adsorbate-free Rh (111) facet, Cl atom (in Cl2Si; bonded to Si) of reacted SiHCl3 (split into Cl2Si (on Rh), H (on Rh) and Cl (on Rh)), coverage 1.01 × 10¹⁴ cm⁻²
functional: RPBE ΔSCF on r2SCAN+rVV10 geometries
remark: not checked against measurements; other products may be lower
core-level Cl 2p3/2 binding-energy shift (relative to Cl bonded to Si in gaseous SiHCl3, after adding the adsorbate-free surface's work function): -2.60 eV

free-standing rutile (P42/mnm) TiO2(001) slab with 10 cation layers, 2×2 supercell (84 Å²), on top and bottom faces alike 2 sets each of 3 O replaced by 2 N
functional: r2SCAN+rVV10
remark: not checked against measurements
mean bond length in cation layer 1 (counted from the face with the higher vacuum level): 1.880 Å
mean bond length in cation layer 2 (counted from the face with the higher vacuum level): 1.907 Å
mean bond length in cation layer 3 (counted from the face with the higher vacuum level): 1.943 Å
mean bond length in cation layer 4 (counted from the face with the higher vacuum level): 1.946 Å
mean bond length in cation layer 5 (counted from the face with the higher vacuum level): 1.951 Å
mean bond length in cation layer 6 (counted from the face with the higher vacuum level): 1.948 Å

amorphous In-Zn oxide (In:Zn = 1:3), In atom (bonded to 6 O; 2.58 Å from the defect) at interstitial H (charge +1; as a hydroxyl; nearest metals Zn at 2.3 Å, Zn at 2.5 Å, Zn at 2.5 Å, Zn at 2.5 Å and In at 2.6 Å)
functional: LAK on r2SCAN geometries
remark: such values missed their lab check, which had only other elements; a learned potential made the glass
quadrupole coupling C_Q of ¹¹⁵In: 157 MHz

Ag in place of one Si atom 5.4 Å below the Si-terminated C49-TiSi2(021) surface, axes a < c < b
functional: BEEF-vdW on rescaled rev-vdW-DF2 geometries
remark: the same calculation in rev-vdW-DF2 missed its lab check on pure metals; the real surface would probably be partly covered by its own adatoms
substitution energy (Ag taken from solid Ag, Si returned to solid Si): 1.87 eV